1. amorphous In-Ga-Zn oxide (In:Ga:Zn = 2:1:1), O atom (bonded to 2 In, 1 Ga and 1 Zn; 3.48 Å from the defect) at an O vacancy (charge +2; the missing O was bonded to 1 In, 1 Ga and 2 Zn; nearest metals Zn at 1.9 Å, Ga at 2.0 Å, In at 2.0 Å, Zn at 2.7 Å and Zn at 3.7 Å): r2SCAN meta-GGA (remark: such values missed their lab check; a learned potential made the glass; includes a lasting rearrangement of the glass) ¹⁷O C_Q -2.18 MHz, quadrupole asymmetry parameter η 0.76
2. amorphous oxide of In and Ga in the atomic ratio 1:1, O atom (bonded to 1 In and 2 Ga; 3.32 Å from the defect) at an O vacancy (charge 0; the missing O was bonded to 3 In and 1 Ga; nearest metals Ga at 1.8 Å, In at 1.8 Å, In at 2.2 Å, In at 2.5 Å and Ga at 3.3 Å): LAK on r²SCAN geometries (remark: such values missed their lab check; a learned potential made the glass) ¹⁷O C_Q 4.82 MHz
3. InGaZnO₄ with an amorphous structure, O atom (bonded to 1 In and 2 Ga; 3.37 Å from the defect) at interstitial H (charge -1; as a hydroxyl; nearest metals Zn at 2.2 Å, Ga at 2.2 Å, Ga at 2.6 Å, Zn at 2.8 Å and In at 3.1 Å): HSE06 on r²SCAN geometries (remark: such values missed their lab check; a learned potential made the glass; metals trap two of the electrons, and in HSE06 such forms are almost never as stable as charge +1; includes a lasting rearrangement of the glass) ¹⁷O C_Q 5.06 MHz
4. amorphous In-Ga-Zn-O (In:Ga:Zn = 4:1:1), O atom (bonded to 1 In, 1 Ga and 1 Zn; 3.72 Å from the defect) at an O vacancy (charge +2; the missing O was bonded to 1 In, 1 Ga and 2 Zn; nearest metals In at 2.3 Å, Zn at 2.4 Å, Zn at 2.5 Å, Ga at 3.1 Å and Zn at 3.2 Å): HSE06 on r²SCAN geometries (remark: such values missed their lab check; a learned potential made the glass; includes a lasting rearrangement of the glass) ¹⁷O C_Q 5.40 MHz